Simulation summary

* CuI5Mg2 (Cmcm, #63): r2SCAN+rVV10 electron effective mass 0.61 mₑ